Computed values

* Rb2CrMo3O12 [R-3m]: DFT (r2SCAN) magnetic moment 0.11 μB/atom
* Mg₂CdZnO₄ [Pm, No. 6], +1.6% biaxial strain in the (001) plane, other dimensions held: DFT (r2SCAN) strain energy per atom 5.260 meV atom⁻¹, mean in-plane stress (negative in compression) 3.983 GPa
* HgSnMgO₃ [Pmm2, No. 25], at 12 GPa: DFT (r2SCAN) (remark: doubtful) average DOS within approximately ±0.4 eV of the Fermi level 0.084 states/eV per atom
* VReS3Se [P3m1]: DFT (LDA) average DOS within approximately ±0.2 eV of the Fermi level 0.934 states/eV per atom, maximum atom-resolved spin moment 0.000 μ_B
* IrCoNi2Si4 [Pm], +2.4% biaxial strain in the (001) plane, other dimensions held: DFT-PBEsol average nearest-neighbour interatomic distance 2.322 Å, shortest Si nearest-neighbour distance 2.278 Å, longest Si–neighbour distance in the first coordination sphere 2.777 Å
* MoWTe4 [P-6m2]: rVV10 (remark: without LO-TO splitting) top zone-centre optical mode 271 cm⁻¹
* ScInTiSiO₇ [P1, No. 1]: DFT-PBEsol conduction-band effective mass 0.92 m0
* Mg₂CdZn₃O₆ [Cm, No. 8]: DFT (r2SCAN) lowest zone-center optical phonon frequency (negative if imaginary) 61.42 cm⁻¹, average high-frequency dielectric constant 3.878, directionally averaged long-wavelength refractive index 1.969
* cubic perovskite strontium hafnate, at 9 GPa: BLYP volume 13.8 A^3/atom
* GaAlPSb [Pmm2, No. 25]: MS2 volume 24.3 A^3/atom
* CrMnP2S6 [C2]: DFT (LDA) (remark: doubtful: the average over energy may be far from the value at the Fermi level itself, and can even change the other way) average DOS within approximately ±0.2 eV of the Fermi level 0.224 states/eV per atom, spin polarization near the Fermi level -90.78 %
* wurtzite AlP [P63mc], +2% uniaxial strain along [1-100], other dimensions held: DFT-PBEsol average nearest-neighbour interatomic distance 2.381 Å, shortest Al nearest-neighbour distance 2.381 Å, longest Al–neighbour distance in the first coordination sphere 2.391 Å
* alpha-silicon nitride, +1.6% uniaxial strain along [11-20]: DFT-PBE average Poisson strain -0.382 %
* ScTa₃Fe₈ [P3m1, No. 156], spins ferromagnetic: DFT-PBE length of lattice vector a 4.822 Å, c 7.880 Å, mass per unit volume 10.82 g/cc, average nearest-neighbour interatomic distance 2.533 Å
* Ga₈Se₇S [P3m1, No. 156], +1% biaxial strain in the (0001) plane: GLLB-SC calculated VBM–CBM gap 1.27 eV
* YFe₂O₄ [C2, No. 5]: PBE+U magnetic moment 0.00 μB/atom
* Na₈InHg₃Pb₄ [P-6m2, No. 187], +1.5% biaxial strain in the (0001) plane: PBEsol+D3(BJ) average DOS within approximately ±0.4 eV of the Fermi level 0.320 states/eV per atom
* RuSe2 [Pnnm]: PET-OMat-S (machine-learned potential) (remark: without LO-TO splitting) top zone-centre optical mode 276 cm⁻¹
* Sr₂AgO₆I [Fm-3m, No. 225]: MACE-MPA-0 (machine-learned potential) formation energy per atom -1.58 eV/atom
* VSn₃S₈ [P2/m, No. 10], -1.6% uniaxial strain along [010]: PBE+D3(BJ) length of lattice vector a 6.321 Å, b 3.510 Å, c 11.32 Å, mass per unit volume 4.386 g/cc, average nearest-neighbour interatomic distance 2.483 Å, shortest S nearest-neighbour distance 2.369 Å
* HgCdSe2 [P63mc]: SevenNet-l3i5+D3(BJ) (machine-learned potential) bulk modulus B_0 48 GPa
* Ti₇NiSi₈ [Pm, No. 6], -0.75% biaxial strain in the (001) plane: DFT-PBE volume 14.6 A^3/atom
* YFe₂ [P6₃/mmc, No. 194], +2.25% biaxial strain in the (0001) plane: LAK average DOS within approximately ±0.4 eV of the Fermi level 0.710 states/eV per atom, spin polarization near the Fermi level -51.71 %, maximum atom-resolved spin moment 2.579 μ_B; vs lab value: unstrained YFe2 (cubic, Fd-3m): ordered moment 1.77 μB (for Fe, from net magnetization and neutron Y moment)
* BiInTa₂Se₈ [P2, No. 3]: PBE+D3(BJ) length of lattice vector a 5.857 Å, b 7.862 Å, c 6.453 Å, mass per unit volume 7.363 g/cc, average nearest-neighbour interatomic distance 2.618 Å, conventional-cell β 90.86 deg